Computed values

LAK run on orthorhombic GaB₃N₃As [Pmm2, no. 25] finished: density of states within about 0.2 eV of the Fermi energy = 0.130 states/eV per atom
BLYP run on tetragonal BaSrTa₂O₆ [P4/mmm, no. 123] finished: density of states within about 0.2 eV of the Fermi energy = 0.255 states/eV per atom
PBE run on rhombohedral PbSiGe₂ [R3m, no. 160], -1% biaxial strain in the (11-20) plane (remark: doubtful: the k-mesh, or the interpolation on it, may be too coarse) finished: density of states within about 0.2 eV of the Fermi energy = 0.144 states/eV per atom, avg. Fermi velocity vF = 5.942 10⁵ m/s
r2SCAN run on monoclinic PdIr₃Ge₂Si₂ [Pm, no. 6] finished: density of states within about 0.2 eV of the Fermi energy = 0.249 states/eV per atom
PBEsol run on rhombohedral CuSnO₃ [R32, no. 155] finished: density of states within about 0.2 eV of the Fermi energy = 0.504 states/eV per atom, spin polarization ratio near the Fermi energy = -96.51 %, maximum site-projected spin moment = 0.612 μ_B
PBE run on L21 Ni₂MnGa finished: density of states within about 0.2 eV of the Fermi energy = 0.675 states/eV per atom, avg. Fermi velocity vF = 4.244 10⁵ m/s, spin polarization ratio near the Fermi energy = -33.10 %, maximum site-projected spin moment = 3.221 μ_B; vs observed: ordered moment 2.74 μB (L2_1, for Mn, extrapolated to 0 K, polarised neutron scattering)
PBE run on orthorhombic Pt₃Zn₃GaSn [Amm2, no. 38] finished: density of states within about 0.2 eV of the Fermi energy = 0.311 states/eV per atom
AM05 run on Hg3AsBi [Cmme] (remark: doubtful: it relaxed to a cell whose proportions differ from the given one's by over 8%) finished: density of states within about 0.2 eV of the Fermi energy = 0.313 states/eV per atom
r2SCAN run on rhombohedral TiMo [R3̄m, no. 166], at 6 GPa finished: density of states within about 0.2 eV of the Fermi energy = 1.103 states/eV per atom, avg. Fermi velocity vF = 4.426 10⁵ m/s
optB88-vdW run on NbCrAlC [P-6m2], +1.6% biaxial strain in the (11-20) plane finished: density of states within about 0.2 eV of the Fermi energy = 0.735 states/eV per atom, strain energy = 7.027 meV/atom, average in-plane stress (tensile positive) = 5.284 GPa
r²SCAN+D3(BJ) run on hexagonal SnGe [P6₃mc, no. 186] finished: density of states within about 0.2 eV of the Fermi energy = 0.018 states/eV per atom
r2SCAN run on Ta2WPtSi4 [Pm], +1.5% uniaxial strain along [010] finished: density of states within about 0.2 eV of the Fermi energy = 0.544 states/eV per atom
rSCAN run on orthorhombic AuSn₄ [Ccce, no. 68] finished: density of states within about 0.2 eV of the Fermi energy = 0.375 states/eV per atom
PBEsol run on Fe2AsBr [P-6m2], at 5 GPa finished: density of states within about 0.2 eV of the Fermi energy = 0.930 states/eV per atom, avg. Fermi velocity vF = 2.064 10⁵ m/s, spin polarization ratio near the Fermi energy = -51.50 %, maximum site-projected spin moment = 1.817 μ_B
r²SCAN+rVV10 run on TaAl [Cmmm] finished: density of states within about 0.2 eV of the Fermi energy = 0.406 states/eV per atom
r2SCAN run on δ-WN [P6̄m2, no. 187], +1.5% biaxial strain in the (0001) plane finished: density of states within about 0.2 eV of the Fermi energy = 0.483 states/eV per atom, avg. Fermi velocity vF = 7.294 10⁵ m/s, strain energy = 8.842 meV/atom, average in-plane stress (tensile positive) = 9.527 GPa
PBE run on BaTi2HfO6 [R32], at 9 GPa finished: density of states within about 0.2 eV of the Fermi energy = 0.412 states/eV per atom, spin polarization ratio near the Fermi energy = 34.47 %, maximum site-projected spin moment = 0.466 μ_B
TPSS run on trigonal Al₃NPSb [P3m1, no. 156], +1.5% uniaxial strain along [11-20] finished: density of states within about 0.2 eV of the Fermi energy = 0.239 states/eV per atom, strain energy = 0.748 meV/atom, σ_uniaxial (tensile > 0) = 1.065 GPa
PBE run on CuGaBTe4 [I-4], -3% uniaxial strain along [001], other dimensions held finished: density of states within about 0.2 eV of the Fermi energy = 0.400 states/eV per atom, strain energy = 4.401 meV/atom, σ_uniaxial (tensile > 0) = -1.734 GPa
r2SCAN run on hexagonal PbCdSe₂ [P6̄m2, no. 187] finished: density of states within about 0.2 eV of the Fermi energy = 0.306 states/eV per atom
LDA run on trigonal Sn₂CSi [P3m1, no. 156] finished: density of states within about 0.2 eV of the Fermi energy = 0.350 states/eV per atom
LDA run on CsCl-type RuAl, +2.4% biaxial strain in the (001) plane, other dimensions held finished: density of states within about 0.2 eV of the Fermi energy = 0.834 states/eV per atom, avg. Fermi velocity vF = 5.334 10⁵ m/s
LDA run on tetragonal Zr₂Cu [I4/mcm, no. 140] finished: density of states within about 0.2 eV of the Fermi energy = 1.270 states/eV per atom
LDA run on orthorhombic MoPtNiAl₃ [Amm2, no. 38] finished: density of states within about 0.2 eV of the Fermi energy = 0.665 states/eV per atom